DFT results

crystal & space group & case & functional & remark & result \\
\hline
orthorhombic La₄RuCu₃ & Pmm2, orthorhombic & Au substituting for Cu (AuCu) (next to 7 La and 2 Ru), substitution level 1/12 & HSE & - & density of states within about 0.4 eV of the Fermi level 0.642 states/eV per atom \\
Y3Cu8Ga & Cm & Ta substituting for Y (next to 12 Cu, 1 Ga and 3 Y), 1 in 9 & rev-vdW-DF2 & - & density of states within about 0.4 eV of the Fermi level 0.583 states/eV per atom \\
tetragonal Ti₂NbCN₂ & I4mm, tetragonal & neutral N vacancy (VN) (next to 4 Nb and 2 Ti), 54-atom supercell & HSE & - & density of states within about 0.4 eV of the Fermi level 0.277 states/eV per atom \\
orthorhombic In₄Au₈BiSb₃ & Fmm2, orthorhombic & - & BEEF-vdW & - & density of states within about 0.4 eV of the Fermi level 0.424 states/eV per atom; energy of mixing from InAu2Bi and InAu2Sb in the Pmma structure -1.307 meV/atom \\
Hf2Co3Si4 & P21/c & neutral Hf vacancy, 36-atom cell & r²SCAN & - & density of states within about 0.4 eV of the Fermi level 0.476 states/eV per atom \\
tetragonal YbBi₂O₄I & P4/mmm, tetragonal & - & GGA-PBEsol & doubtful: two programs disagree under PBEsol & density of states within about 0.4 eV of the Fermi level 1.978 states/eV per atom \\
beta-PdCu & - & - & r²SCAN & - & density of states within about 0.4 eV of the Fermi level 0.986 states/eV per atom \\
orthorhombic Sc₄SbTe₃ & Pmm2, orthorhombic & - & r²SCAN & - & density of states within about 0.4 eV of the Fermi level 0.597 states/eV per atom \\
trigonal IrNi₃Cu₂ & P3̄m1, trigonal & - & GGA-PBEsol & - & density of states within about 0.4 eV of the Fermi level 1.285 states/eV per atom; spin polarisation near the Fermi level -15.69 % \\
Ti3Se4 & P63/m & - & AM05 & - & density of states within about 0.4 eV of the Fermi level 0.619 states/eV per atom \\
phi-AgIn₂ & - & Hf substituting for Ag (HfAg), substitution level 1/8 & GGA-PBEsol & - & density of states within about 0.4 eV of the Fermi level 0.430 states/eV per atom \\
rhombohedral Hf₂GaN & R3̄m, rhombohedral & Zr substituting for Hf (ZrHf), substitution level 1/14 & GGA-PBEsol & - & density of states within about 0.4 eV of the Fermi level 0.340 states/eV per atom \\
tetragonal TiRu₃Al₂ & P4/mmm, tetragonal & neutral Al-on-Ti antisite (AlTi), 24-atom supercell & r²SCAN & - & density of states within about 0.4 eV of the Fermi level 0.642 states/eV per atom \\
cubic Pd₇In & Fm3̄m, cubic & - & LDA & - & density of states within about 0.4 eV of the Fermi level 1.215 states/eV per atom \\
orthorhombic AgMnTiS₄ & Imma, orthorhombic & In substituting for Ti (InTi), substitution level 1/4 & HSE & - & density of states within about 0.4 eV of the Fermi level 0.182 states/eV per atom; spin polarisation near the Fermi level -30.46 %; net spin moment of the cell 0.939 μB; largest spin moment on one atom 3.973 μB \\
cubic Mo₃As & Pm3̄n, cubic & - & HSE & - & density of states within about 0.4 eV of the Fermi level 0.409 states/eV per atom \\
tetragonal MnPtCu₂ & I4/mmm, tetragonal & Ga substituting for Cu (GaCu), 6.25% Ga-doped & HSEsol & - & density of states within about 0.4 eV of the Fermi level 0.258 states/eV per atom; spin polarisation near the Fermi level -16.47 %; net spin moment of the cell 35.38 μB; largest spin moment on one atom 4.285 μB \\
MnCo2Si & P4/mmm & Sb substituting for Si, 1 in 8 & GGA-PBEsol & - & density of states within about 0.4 eV of the Fermi level 0.449 states/eV per atom; spin polarisation near the Fermi level 36.28 %; net spin moment of the cell 40.92 μB; largest spin moment on one atom 3.001 μB \\
tetragonal La₂Pt₃AgGe₄ & P4̄m2, tetragonal & neutral Ge vacancy (VGe) (site 2 of 3), 30-atom supercell & HSE & - & density of states within about 0.4 eV of the Fermi level 0.382 states/eV per atom \\
cubic MoMnFeAl & F4̄3m, cubic & Cd substituting for Mn (CdMn), substitution level 1/8 & TPSS & - & density of states within about 0.4 eV of the Fermi level 0.471 states/eV per atom \\
rhombohedral Ti₃Cr₃Si₂ & R32, rhombohedral & - & revTPSS & - & density of states within about 0.4 eV of the Fermi level 1.161 states/eV per atom \\
A15 V₃Au & - & Lu substituting for Au (Lu_Au), substitution level 1/8 & LDA & - & density of states within about 0.4 eV of the Fermi level 1.392 states/eV per atom \\
monoclinic Mg₃Au₂Zn₄ & C2/m, monoclinic & Li substituting for Zn (LiZn) (next to 2 Au, 6 Mg and 2 Zn), substitution level 1/16 & r²SCAN & - & density of states within about 0.4 eV of the Fermi level 0.286 states/eV per atom \\
hexagonal Zr₃IrNi₂Zn₃ & P6̄2m, hexagonal & - & HSE & - & density of states within about 0.4 eV of the Fermi level 0.542 states/eV per atom \\
Cr3Ir & Pm-3n & Sn substituting for Ir, 25% Sn & MS1 & - & density of states within about 0.4 eV of the Fermi level 1.104 states/eV per atom \\
tetragonal In₉Sn₂Bi & P4/mmm, tetragonal & neutral In-on-Sn antisite (InSn), 24-atom supercell & r2SCAN+SOC & doubtful: the cells may differ in a second way, such as a distortion that only some of them made, so their differences needn't come from the stated change & density of states within about 0.4 eV of the Fermi level 0.465 states/eV per atom \\
orthorhombic TlInTe & Cmc2₁, orthorhombic & - & r²SCAN & - & density of states within about 0.4 eV of the Fermi level 0.221 states/eV per atom \\
orthorhombic W₃Pd₁₃ & Amm2, orthorhombic & Nb substituting for W (NbW) (next to 11 Pd and 1 W), substitution level 1/6 & GGA-PBEsol & - & density of states within about 0.4 eV of the Fermi level 0.758 states/eV per atom \\
Hf4S3Se3Te2 & Cm & P substituting for Se (site 2 of 3), 1 in 6 & r2SCAN+D3(BJ) & - & density of states within about 0.4 eV of the Fermi level 0.150 states/eV per atom \\
triclinic Y₄Mg₆Si₃Ge & P1, triclinic & - & r²SCAN & - & density of states within about 0.4 eV of the Fermi level 0.451 states/eV per atom; energy of mixing from Y2Mg3Si2 and Y2Mg3Ge2 in the C2/m structure 1.258 meV/atom \\
trigonal Co₂In₃ & P3̄m1, trigonal & neutral Co vacancy (VCo), 30-atom supercell & HISS & - & density of states within about 0.4 eV of the Fermi level 0.244 states/eV per atom; spin polarisation near the Fermi level -22.35 %; largest spin moment on one atom 1.926 μB \\
V2Ru4GaSi & P42/mmc & - & MS2 & - & density of states within about 0.4 eV of the Fermi level 0.497 states/eV per atom; spin polarisation near the Fermi level 26.99 %; largest spin moment on one atom 0.408 μB \\